When bulk FeNb2O6 (columbite, Pbcn) is measured, the band gap is 2.08 eV (Fe2+ to Nb5+ charge transfer). The (001) face of monoclinic FeNb₂O₆ (iron(II) niobate) [#12] (6.0 Å thick layer) was studied in PBEsol (remark: doubtful: the gap is so narrow that the bands may be crossed or inverted), where its theoretical band gap equals 0.1 eV.

The (110) face of tetragonal As1 O4 Pd1 [#109] (6.9 Å thick layer) was studied in LDA, where its theoretical band gap equals 0.0 eV.

tetragonal Cl1 Cs2 Ga1 H4 [#123] was studied in DD-r²SCANH, where its theoretical band gap equals 2.9 eV.

Within HSE06, Zr₂PbC MAX phase is found to have a theoretical band gap of 0.0 eV.

In experiments on InGaZnO4 (R-3m), the band gap is 3.5 eV (single crystal). monoclinic InGaZnO₄ (IGZO) [#8] was studied in r2SCAN, where its theoretical band gap equals 1.7 eV.

Within TM, orthorhombic Au1 La1 S1 Sr1 Te2 [#63] is found to have a theoretical band gap of 0.9 eV.

YAlI [C2/m] was studied in r²SCAN+D3(BJ), where its theoretical band gap equals 0.0 eV.

The (110) face of tetragonal NaGaO₂ (sodium gallate) [#122] (5.5 Å thick layer) was studied in LDA, where its theoretical band gap equals 2.4 eV.

Within HSE06, Ba2Ag2AsSb [Amm2] is found to have a theoretical band gap of 0.4 eV.

A thin (101̄0)-oriented layer of CdO (cadmium oxide) (≈13 Å thick, O → S substitution at the outermost O sites) was studied in HSEsol, where its theoretical band gap equals 0.2 eV.

The (112̄0) face of hexagonal RuCoNi₂ intermetallic [#187] (5.1 Å thick layer) was studied in HISS, where its theoretical band gap equals 0.0 eV.

orthorhombic Se8 Si1 Sn3 [#21] was studied in LDA (remark: doubtful: the gap is so narrow that the bands may be crossed or inverted), where its theoretical band gap equals 0.1 eV.